Compound	Space group	Case	Method	Remark	Result
elementary step Mo(CH3)I3* + H* → MoI3* + CH4* on Mo(110)	-	-	harmonic transition-state theory on RPBE//rev-vdW-DF2	the path may rise further; only an estimate, as no saddle converged	log10(k_f/s⁻¹) at 200 °C, per site at unit coverages 5.1; log10(k_f/s⁻¹) at 300 °C, per site at unit coverages 6.6; log10(k_f/s⁻¹) at 400 °C, per site at unit coverages 7.6
beta-Si3N4 (0001) (clean surface)	-	surface Si atom (bonded to 3 N, and to O of the adsorbate; 0.2 Å below the adsorbate-free surface's top heavy atom) beside intact adsorbed acetic acid, 0.67 nm⁻² coverage	PBEsol ΔSCF on r2SCAN+rVV10 geometries	its lab check passed, but had no case like this; the surface is metastable, as it has a lower form; at best metastable, as a reacted form is lower	silicon 2p3/2 ionisation energy referred to the adsorbate-free surface's vacuum level after calibration against a single measured line 106.50 eV; Si 2p3/2 chemical shift referenced to the substrate's own Si 2p3/2 line -0.22 eV
h-BN	P63/mmc	As on N's site	DD-RSH-CAM	-	(1+/0) charge transition level above the VBM 1.26 eV; (1+/0) charge transition level below the CBM 5.47 eV; (0/1−) charge transition level above the VBM 5.81 eV; (0/1−) charge transition level below the CBM 0.92 eV; (1−/2−) charge transition level above the VBM 6.41 eV; (1−/2−) charge transition level below the CBM 0.32 eV
gaseous tBu-dad	-	name: 1,4-di-tert-butyl-1,4-diazabutadiene	binary-encounter-Bethe (BEB) theory on Hartree-Fock orbitals with an ωB97M-V threshold	not checked against measurements	70 eV total electron ionisation (EI) cross-section 28.0 Å²; 100 eV total electron ionisation (EI) cross-section 27.6 Å²; 200 eV total electron ionisation (EI) cross-section 22.1 Å²; 500 eV total electron ionisation (EI) cross-section 13.0 Å²; 1000 eV total electron ionisation (EI) cross-section 7.92 Å²
OH-terminated α-cristobalite SiO2(101) (4.9 single silanols/nm²)	-	etch step (*NH)(*O)2SiF + HF(g) + HF(g) → (*O)2SiF2···*NH2 + HF(g) (HF adding across the Si-N back bond, with a second HF as the proton's relay; NH in place of one of the site's O neighbours), periodic surface cell, 1.63 nm² in area	rev-vdW-DF2//r2SCAN+rVV10	r2SCAN+rVV10 missed its lab check on barriers; a better way to the gas may need less	maximum energy climb along the path through desorption, from any state to a later one 0.80 eV
pristine RuAl (110) facet	-	surface Al atom (bonded to 6 Ru and 4 Al, and to C of the adsorbate; level with the adsorbate-free surface's top heavy atom) beside reacted ZnMe2 (split into CH3Zn (on Ru) and CH3 (on Al and Ru)), 1.00 nm⁻² coverage	r2SCAN ΔSCF on r2SCAN+rVV10 geometries	its lab check passed, but had no case like this; its calibration, in a metal, may not carry over; other products may be lower	Al 2p3/2 core-level binding energy (CLBE, Fermi-level reference, aligned to one measured peak) 72.31 eV
cubic Al	Fm-3m, #225	stretched along [100] with all other stress components relaxed to a constant 8 GPa hydrostatic pressure, stress and strain in excess of their hydrostatic values	r2SCAN meta-GGA	past the first instability in r2SCAN	relative change in volume ΔV/V_0 under 17.5% tensile strain 9.2 %; relative change in volume ΔV/V_0 under 20% tensile strain 10.9 %; relative change in volume ΔV/V_0 under 22.5% tensile strain 12.7 %; relative change in volume ΔV/V_0 under 25% tensile strain 14.5 %; relative change in volume ΔV/V_0 under 27.5% tensile strain 16.2 %; relative change in volume ΔV/V_0 under 30% tensile strain 18.0 %
cubic Os4LaAs12	Im-3, #204	r2SCAN lattice parameters and atomic positions	r2SCAN with spin–orbit coupling + Boltzmann transport with a constant mean free path	the same calculation in r2SCAN missed its lab check	low-field Hall coefficient R_0 at T = 295 K 15.0 ×10⁻¹⁰ m³/C
polar o-Hf0.5Zr0.5O2 co-doped on the cation sublattice with Sc (3.12%) and P (3.12%)	-	stress-free, Hf15Zr15ScPO64 SQS supercell, one configuration	HSE06 hybrid DFT	not checked against measurements	ε_∞ (mean) 4.47
monoclinic HfO2	-	Sr–C complex (Sr_Hf–C_O), net charge +4, oxygen site of coordination number 3, defect symmetry C1	r2SCAN meta-GGA	-	average C–O bond length over 3 bonds to the defect C 1.284 Å; total spin magnetic moment 0 μB
wurtzite-type Al0.75Sc0.25N with lanthanum substituted on 16.7% of the cation sites	-	(0001) film, in-plane biaxial strain +2%, a single quasi-random Al28Sc12La8N48 configuration	DFT (PBEsol)	not checked against measurements	√(C_33^D/ρ) 7.12 km s⁻¹
bond scission of adsorbed CH2CH(C)O that gives CHCH(C)O* and H* on rhodium (211)	-	-	RPBE//rev-vdW-DF2	not checked against measurements	surface reaction energy ΔE, each adsorbate in its own cell 0.36 eV
reaction SiN(C(CH3)(NCH3))(CH3)* → Me-amd* + Si* on Si-terminated CoSi2(111)	-	Me-amd: N,N'-dimethylacetamidinate	optB88-vdW//rev-vdW-DF2	the same calculation in rev-vdW-DF2 missed its lab check	transition-state energy relative to the adsorbed reactant 1.60 eV
free pair of neutral carbon and lanthanum atoms	-	lowest electronic state found, head-on collision, vs. center-of-mass energy	scalar-relativistic PBE0	not checked against measurements	closest-approach distance at 1 eV 1.433 Å; closest-approach distance at 3 eV 1.386 Å; closest-approach distance at 10 eV 1.275 Å; closest-approach distance at 30 eV 1.114 Å; closest-approach distance at 100 eV 0.883 Å; closest-approach distance at 300 eV 0.651 Å
Ga2O3 (amorphous)	-	Ga atom (bonded to 4 O; 2.63 Å from the defect) at an O vacancy holding two H (charge +2; as one H on metal and a hydroxyl; the missing O was bonded to 3 Ga; nearest metals Ga at 1.8 Å, Ga at 1.9 Å, Ga at 2.2 Å, Ga at 2.8 Å and Ga at 2.9 Å)	r2SCAN meta-GGA	such values missed their lab check; a learned potential made the glass	nuclear quadrupole coupling constant C_Q of ⁷¹Ga 28.2 MHz; EFG asymmetry parameter η 0.24
bare W(110)	-	reaction Mo(NtBu)2(NMe2)2 → Mo(NtBu)2(NMe2)* + NMe2* (Mo(NtBu)2(NMe2)2 = bis(tert-butylimido)bis(dimethylamido)molybdenum) at a full inhibitor layer of butanal (bound by butanal → C4H7O* + ½ H2; 4.0 per nm²), less one molecule per cell,, 1.48 nm² cell, gas at 10 Pa	transition-state theory on r2SCAN+rVV10	not checked against measurements; the inhibitors move aside, over an unknown barrier; the product can fall back, so it assumes a further step that takes 1 s; with estimated vibrations	common logarithm of the net per-site reaction rate in s⁻¹ at 150 °C, competition from other reactions ignored -15.0; common logarithm of the net per-site reaction rate in s⁻¹ at 250 °C, competition from other reactions ignored -13.5; common logarithm of the net per-site reaction rate in s⁻¹ at 350 °C, competition from other reactions ignored -13.9
single Mg_Al defect 4.7 Å beneath the Al-terminated (001) surface of θ-CuAl2	-	-	rev-vdW-DF2	this method missed its lab check on pure metals	E_f(Mg_Al) with respect to solid Mg and Al 0.04 eV
Si(100)-(2×1), with one Br on each dimer atom	-	one impact of a neutral 35 eV Ar atom, incident along the normal, aimed at a point 0.1 Å from the highest Si atom, on a line that passes 0.77 Å from Br 2.1 Å above the top and 0.10 Å from Si at the top, slab at 0 K, depths below the host's highest atom, negative above it	r2SCAN molecular dynamics	one trajectory, not a mean	ΔE_pot(t = 1 fs) -0.01 eV; ΔE_pot(t = 6 fs) 0.04 eV; ΔE_pot(t = 11 fs) 0.73 eV; ΔE_pot(t = 16.2 fs) 5.16 eV; ΔE_pot(t = 22.2 fs) 18.44 eV; ΔE_pot(t = 23.8 fs) 19.35 eV
amorphous Al2O3 with 7.2 OH per nm²	-	reaction C5HF6O2* + H* → Hhfac at a full inhibitor layer of hexafluoroacetylacetone (enol) (bound by Hhfac + OH* → C5HO2F6* + H2O; 2.7 per nm²), 1.11 nm² cell	optB88-vdW//r2SCAN+rVV10	r2SCAN+rVV10 missed its lab check on layers' densities and losses; one patch of a glass that a learned potential made; the slab has a lower form	ΔE‡ 1.08 eV; ΔE_rxn to the adsorbed products 0.98 eV; E_rxn, separated final state 2.02 eV; energy cost of desorbing the volatile by-product 1.04 eV
aqueous-phase scission of the scandium–oxygen bond in Sc(OH)2(H2O)-OSc(OH)2(H2O) (a molecular model for Sc2O3) by HF	-	microsolvated by 3 extra waters, 1 mol/L etchant, metal binds the entering ligand first	ωB97M-V/C-PCM//B3LYP-D4	this method missed its lab check; the metal has fewer neighbors than in many solids, so may react far more easily than its film; the metal may hold too few waters; ωB97M-V's barriers on metals are below measured ones; forms with a further bridge, which can be much lower, were left out	Gibbs energy of activation at 25 °C taken as the largest increase from the reactants or any preceding minimum 65.1 kJ/mol; log10 of the pseudo-first-order Eyring rate constant per bond in s⁻¹ at 25 °C and 1 mol/L etchant 1.4
SnF4(001) slab	-	ligand transfer F* + SiHCl(CH3)2 → Cl* + SiHF(CH3)2, which hands Cl to a top Sn atom (originally bonded to 6 F), periodic surface cell, 1.65 nm² in area	transition-state theory on rev-vdW-DF2//r2SCAN+rVV10	r2SCAN+rVV10 missed its lab check on barriers; a higher saddle may lie on the way	log10 of the gas-surface reaction rate per open site in s⁻¹ at 1 Torr and 150 °C, gas phase as the initial state -2.9; log10 of the gas-surface reaction rate per open site in s⁻¹ at 1 Torr and 250 °C, gas phase as the initial state -2.4; log10 of the gas-surface reaction rate per open site in s⁻¹ at 1 Torr and 350 °C, gas phase as the initial state -2.0; log10 of the first-order rate constant in s⁻¹ for reaction of the adsorbed reactant at 150 °C 3.6; log10 of the first-order rate constant in s⁻¹ for reaction of the adsorbed reactant at 250 °C 5.3; log10 of the first-order rate constant in s⁻¹ for reaction of the adsorbed reactant at 350 °C 6.5
aqueous acid–base equilibrium [PtCl2(H2O)2] ⇌ H⁺ + [PtCl2(OH)(H2O)]⁻	-	-	PBE0-D3(BJ)/SMD//B3LYP-D4 with 12 explicit outer waters	the same calculation in ωB97M-V/SMD missed its lab check; the method's mean absolute error on like measurements is 2.2 log units	pKa value at 25 °C 2.9
SiCl2N(CH3)2* → SiClN(CH3)2* + Cl* on the Si-terminated NbSi2(10-12) surface	-	-	r2SCAN+rVV10//rev-vdW-DF2	the same calculation in rev-vdW-DF2 missed its lab check	transition-state energy relative to the adsorbed reactant 0.59 eV
gaseous CH2tBu	-	name: neopentyl radical	CCSD(T)//ωB97X-D3(BJ)	not checked against measurements	vertical ionization potential 8.21 eV; first adiabatic ionization energy (cation relaxes to a rearranged structure) 6.60 eV; vertical detachment energy of the anion 0.56 eV